## NbRe2Ta [No. 12]
LAK results
N(E) within ~0.4 eV of E_F: 0.484 states/eV per atom

## GePdPtSiTi2 [No. 25], 1/1 superlattice
WC results
hole eff. mass (directional harmonic avg.): 0.787 m_e

## Ni2SSe [No. 187], 3/3 superlattice
r2SCAN+rVV10 results
N(E) within ~0.4 eV of E_F: 0.714 states/eV per atom

## GaSe, sheet
PBEsol+D3(BJ) results
ionisation energy: 5.9 eV

## HfSSeTe2Zr [No. 6], 2/2 superlattice
PBE+D3(BJ) results
formation energy: -1.2 eV/atom

## CeCu4Ge2Si2Y [No. 99], 1/1 superlattice
DFT (PBE) results
N(E) within ~0.4 eV of E_F: 0.774 states/eV per atom
spin polarisation near the Fermi level: 33.24 %
largest local magnetic moment (spin contribution): 0.395 μB

## GeNiPdSi [No. 6]
DFT-LDA results
N(E) within ~0.4 eV of E_F: 0.306 states/eV per atom

## PtAs2 [C2/c]
DFT (PBEsol) results
mass per unit volume: 9.749 g/cm3
mean NN distance: 2.420 Å
unit cell dimension a: 7.193 Å
unit cell dimension b: 6.175 Å
c-axis length: 6.164 Å
lattice parameter β (conventional cell): 120.9 deg
experimental value: PtAs2 (pyrite, Pa-3): density = 10.58 g/cm³

## MoP2Sb2W [No. 8]
DFT (PBEsol) results
N(E) within ~0.4 eV of E_F: 0.442 states/eV per atom

## Hf2MoWN4 [P-6m2], 2 + 2 superlattice
PET-MAD-S 1.6 (machine-learned potential) results
formation energy: -1.0 eV/atom

## TiMo2RuCN [Imm2], 1 + 1 superlattice
DFT (r2SCAN) results
formation energy: -0.4 eV/atom

## CoO2, sheet, 180°-twisted bilayer, O-on-O stacking
PBE+D3(BJ) results
E_vac − E_F: 7.7 eV